AlPt, (110) surface slab, thickness ≈ 13 Å, Ge substituted for the outermost Al / PBE / density of states within about 0.2 eV of the Fermi level: 0.397 states/eV per atom
L12 PdCu3 (space group Pm-3m), (111) surface, 4.3 Å film / PBE / surface energy: 1.4 J/m²
MnFe2Ni9 (space group P-3m1) / PBEsol / formation energy: -0.1 eV per atom
AlAuTe<sub>2</sub> (space group P3m1) / PBEsol (remark: without LO-TO splitting) / highest zone-center phonon frequency: 311 cm⁻¹
wolframite indium tantalate (space group P2/c), neutral missing O atom (next to 1 In and 2 Ta), 24-site supercell, all Δμ = 0 relative to the elemental phases / r2SCAN+D3(BJ) / formation energy: 5.0 eV
CuAuSn (space group I4/mmm), (001) surface, 12.8 Å film / PBEsol (remark: doubtful) / density of states within about 0.2 eV of the Fermi level: 0.401 states/eV per atom
wurtzite cadmium sulfide(11-20), 4.1-Å-thick slab / PBE (remark: doubtful: it includes the strain energy of another functional's geometry) / surface energy: 0.3 J/m²
GaSc<sub>2</sub>N<sub>3</sub> (space group Immm), C substituting for N (site 1 of 2), substitution level 1/15 / MACE-MPA-0 (machine-learned potential) / substitution energy: 2.8 eV
Mo<sub>3</sub>WS<sub>8</sub> (space group Cm), Cl substituting for S (site 6 of 6), x_Cl = 12.5% / PBE+D3(BJ) / lattice constant a: 10.88 Å / lattice constant b: 6.306 Å / lattice constant c: 6.320 Å / mean distance from the doped site to its 3 nearest neighbours: 2.508 Å / change in volume per atom: 0.682 %
Au<sub>7</sub>InO<sub>4</sub> (space group C2/m), neutral H in an interstitial position, 36-site supercell, all Δμ = 0 relative to the elemental phases / PBE / formation energy: 0.7 eV
L12 AgAu3 (space group Pm-3m) / PW91 (remark: doubtful: it includes the strain energy of another functional's geometry) / energy of mixing from Au and Ag in the Fm-3m structure: -47.07 meV/atom
In<sub>2</sub>AlScO<sub>6</sub> (space group Cm) / r²SCAN / calculated band gap: 2.9 eV